{"formula": "Cd3ZnS3Se", "sg": "Pm", "case": "+1.5% uniaxial strain along [010]", "xc": "DFT (r2SCAN)", "largest Cd–ligand distance in the first coordination shell [Å]": 2.665, "mean lateral strain ε_lat [%]": -0.520}